Hf2TiS5Se (space group Cm), +4.5% uniaxial strain along [100] | RS-DDH | theoretical bandgap: 1.10 eV
Si5C (space group P-6m2), -3% uniaxial strain along [1-100], other dimensions held | HSEsol | mean density of states in a window of roughly ±0.4 eV centred on EF: 0.084 states/eV per atom | total energy per atom referenced to zero strain: 9.409 meV/atom | tension-positive uniaxial stress: -5.899 GPa
GaInNAs (space group R3m) | DFT-r2SCAN | atomic volume: 19.1 Å3/atom
K3RbI4Br2Cl2 (space group P1) | DFT-HSE06 | frequency of the highest optical mode at Γ in the computed cell: 196.6 cm⁻¹ | Rb2I2BrCl–K2I2BrCl mixing energy (Cm endmembers as reference): -0.448 meV/atom
ordered Sn0.5Si0.5O2 (space group I-4), (001)-plane biaxial strain: +3% | DFT-HSE06 | theoretical bandgap: 5.23 eV
Pb2Hg2STe3 (space group R3m) | DFT-HSE06 | theoretical direct band gap: 0.285 eV
RbIF6 (space group R-3) | SevenNet-0 (machine-learned potential) | G_Hill: 5.14 GPa | Hill-averaged Young's modulus: 12.35 GPa | elastic stiffness c11: 12.57 GPa | elastic stiffness c12: 1.34 GPa | elastic stiffness c13: 2.62 GPa | elastic stiffness c33: 28.38 GPa
NiNb11 (space group Immm) | DFT-PBEsol (remark: without LO-TO splitting) | highest optical phonon frequency at Γ: 240 cm⁻¹
GaAsO4 (space group Cmmm) | DFT-PBEsol (remark: doubtful) | average electronic part of the relative permittivity: 4.730 | n_avg (long-wavelength limit, mean over directions): 2.175
Fe2CoPtNi2 (space group P4mm), -2.4% biaxial strain in the (110) plane, other dimensions held | DFT-r2SCAN | theoretical bandgap: 0.00 eV
CrRu2In (space group R-3m) | PBEsol+SOC (remark: not the ground state) | theoretical bandgap: 0.00 eV
CuVZr (space group Imma) | DFT-HSE06 (remark: doubtful: a missing or small moment may come from starting with too little spin, or none) | mean density of states in a window of roughly ±0.2 eV centred on EF: 1.118 states/eV per atom
Ni2AuIn (space group P4/mmm) | WC | atomic volume: 14.4 Å3/atom
Hg2AuBSe4 (space group I-4) | SOGGA11-X | theoretical bandgap: 1.72 eV
chalcopyrite ZnSnN2 (space group I-42d), at 2.5 GPa | DFT (LDA) | atomic volume: 13.0 Å3/atom
Hf3N4 (space group C2/m), -2.25% biaxial strain in the (001) plane | DFT-PBEsol | total energy per atom referenced to zero strain: 17.48 meV/atom | average in-plane stress (σxx + σyy)/2 (tensile > 0): -9.870 GPa
AgPdSc2 (space group Fm-3m) | DFT-r2SCAN | formation energy per atom: -0.60 eV/atom
LiF2 (space group P-1) | DFT-HSE06 | theoretical bandgap: 4.39 eV
AlGaInAs3 (space group P3m1), uniaxial strain ∥ [0001]: -3% | DFT-r2SCAN | average transverse strain: 0.680 %
Ta2CrIr (space group P4/mmm), at 4 GPa | DFT-HSE06 | mean density of states in a window of roughly ±0.2 eV centred on EF: 0.512 states/eV per atom | ⟨vF⟩: 4.321 10⁵ m/s
ordered In0.5Al0.5N (space group R3m), (10-10)-plane biaxial strain: +3% | DFT-r2SCAN | strain along the (10-10) plane normal: -2.146 %
Zn2Be2SeS3 (space group C2) | DFT-HSE06 (remark: doubtful: it includes the strain energy of another functional's geometry) | formation energy per atom: -1.02 eV/atom
Ga2MgGeO6 (space group R3), with the lattice vectors of MgGa2SnO6 | DFT-r2SCAN | theoretical bandgap: 3.10 eV
LiIrS2 (space group P63/mmc) | DFT-PBEsol | formation energy per atom: -0.69 eV/atom
ScIrCoIn (space group F-43m) | DFT-PBEsol | atomic volume: 15.4 Å3/atom
BeMg3SeTe3 (space group Cm) | DFT-PBEsol | transverse elastic wave velocity in the polycrystal: 1.931 km s⁻¹ | elastic Debye temperature θD: 211.6 K
L10 PdMn (space group P4/mmm), (001)-plane biaxial strain: +0.5% | DFT (LDA) | mean density of states in a window of roughly ±0.4 eV centred on EF: 0.510 states/eV per atom | highest spin magnetic moment among all atomic sites: 3.608 Bohr magnetons; vs experiment: unstrained PdMn (CuAuI type, P4/mmm): ordered moment 4.4 μB (for Mn, 298 K, neutron diffraction)
Rb2YScSe4 (space group P2/m), +1.2% uniaxial strain along [001] | DFT-r2SCAN | wavenumber of the lowest-lying optical phonon at the Brillouin zone centre (negative if imaginary): 59.56 cm⁻¹ | average electronic part of the relative permittivity: 5.283 | n_avg (long-wavelength limit, mean over directions): 2.299
ordered ZnS0.8Te0.2 (space group I-4m2) | PBE0-1/3 | bulk modulus: 71 GPa
MnCaS2O8 (space group C2/m) | r2SCAN0 | total magnetic moment per atom: 0.42 μB per atom
Li3Zr3PdPt2Ga3 (space group Imm2) | BLYP (remark: doubtful) | mh* (harmonic average over directions): 0.847 m_0
In2CdGeSbAs3 (space group Cm), uniaxial strain ∥ [010]: -0.75% | DFT-HSE06 | theoretical direct band gap: 0.309 eV